MnMoAl in P4/nmm
functional: MACE-MPA-0 (machine-learned potential)
E_form: -0.16 eV per atom

LaBiFe2O6 in R32
functional: GGA-PBEsol
remark: doubtful
E_form: -1.85 eV per atom

CaAuAl4Ge2 in R-3m
functional: HSE
E_form: -0.45 eV per atom

Hg4Se3Te in R3m, rhombohedral
functional: HSE
E_form: -0.30 eV per atom

Ga4AlN5 in I-4
functional: r²SCAN
E_form: -0.84 eV per atom

BaLa2MgO5 in Immm, orthorhombic
functional: GGA-PBEsol
E_form: -3.11 eV per atom

CaNiAuSi2 in I-4m2
functional: GGA-PBEsol
E_form: -0.57 eV per atom

Al3InGa2As2P4 in C2
functional: GGA-PBEsol
E_form: -0.41 eV per atom

Hg3K3Rb3SeTe2 in Imm2, orthorhombic
functional: r2SCAN+D4
remark: doubtful: it includes the strain energy of another functional's geometry
E_form: -0.89 eV per atom

LaN2Sc in Cmmm, orthorhombic
functional: HSE
E_form: -1.47 eV per atom

AlGa3P4 in P3m1, trigonal
functional: r²SCAN
E_form: -0.57 eV per atom

In2Ga3As3Sb2 in R3m
functional: N12
E_form: -0.15 eV per atom

CuLa2Pt in Amm2, orthorhombic
functional: MS1
E_form: -0.69 eV per atom

Al3Co4Mo in P4/mmm, tetragonal
functional: r2SCAN+rVV10
E_form: -0.38 eV per atom

CuGaHg2STe3 in P1, triclinic
functional: PET-OMat-S (machine-learned potential)
E_form: -0.24 eV per atom

CHfTeZr in P63mc, hexagonal
functional: GGA-PBEsol
E_form: -0.98 eV per atom

Ti3NbC2N2 in Cmmm
functional: MACE-MPA-0 (machine-learned potential)
E_form: -1.25 eV per atom

BCa2Cu in R3m, rhombohedral
functional: HSE
remark: doubtful: it includes the strain energy of another functional's geometry
E_form: 0.14 eV per atom

LaPt3Zn2 in P6/mmm, hexagonal
functional: r²SCAN
E_form: -0.93 eV per atom

AgGaMg2O4 in I-42m, tetragonal
functional: r²SCAN
E_form: -2.09 eV per atom

AuI2Rb in P63/mmc, hexagonal
functional: GGA-PBEsol
E_form: -0.83 eV per atom

Nb2TaW3 in P4/mmm, tetragonal
functional: r²SCAN
E_form: -0.06 eV per atom

CsO2F2 in C2/m
functional: AM05
E_form: -1.18 eV per atom

Br6LuNa3 in R3, rhombohedral
functional: GGA-PBEsol
E_form: -1.79 eV per atom